Computed values

FrAlTe₂ [No. 15] was studied in r2SCAN+rVV10 shifted to the HSE06 gap, where its RI (589 nm, ⊥ bc plane) equals 2.31, its index of refraction for b-polarized light (589 nm) equals 2.36 and its refractive index along the c axis at 589 nm equals 2.46.
Within r²SCAN, Ag₅Au₂ [No. 15] is found to have a total DOS at the Fermi energy calculated with SOC of 0.27 per eV per atom.
Within r²SCAN, NaPrCu2F8 [I422] is found to have a Cu–F nearest-neighbor distance of 1.89 Å, a Pr–F nearest-neighbor distance of 2.39 Å and a Na–F nearest-neighbor distance of 2.42 Å.
DyRu₃B₂ [No. 191] was studied in r²SCAN, where its average Bader volume of Dy equals 15.0 Å³, its average Bader volume of Ru equals 15.8 Å³ and its average Bader volume of B equals 7.9 Å³.
Within r2SCAN+U, Ca2MnNbO6 [P21/m] is found to have an average Ca Bader charge of 1.60 e, an average Mn Bader charge of 1.84 e, an average Nb Bader charge of 2.84 e and an average O Bader charge of -1.31 e.
MnNi6Zn [P4/mmm] was studied in r²SCAN, where its ΔE_f equals -0.15 eV per atom.
Within r2SCAN+rVV10, C₂₈H₁₂F₂I₂N₄S₁₂ [No. 2] is found to have a spin polarization of the current of -10 %.
Within r2SCAN+U, ZnFeRhO₄ [No. 74] is found to have a n(O 2p) per atom summed over filled states of 5.1 and a centroid of the occupied O 2p PDOS (E_VBM = 0) of -4.51 eV.
Ti₃V₃C [No. 227] was studied in r²SCAN, where its G equals 50.8 GPa, its Young's modulus E equals 138 GPa, its transverse contraction ratio equals 0.36, its crystal density equals 5.33 g/cm³, its bulk modulus (K) equals 158 GPa and its universal anisotropic index equals 0.17.
Within r2SCAN+U, KCr₃O₈ [No. 12] is found to have an n-type DOS effective mass of 5.5 mₑ, a conduction band effective density of states N_c at 300 K of 3.2e+20 per cm³, an energy of the next same-spin conduction band above the lowest conduction band of 0.05 eV, a hole effective mass of 14 mₑ, a valence band DOS mass of 11 mₑ and an effective density of states for holes at T = 300 K of 9.7e+20 per cm³.
Within r²SCAN, NiPt [No. 65] is found to have a V/N of 13.3 Å^3/atom.
Within r²SCAN, Nb₄VRu₅ [No. 123] is found to have an average imaginary part of the interband relative permittivity (800–2500 nm) of 42.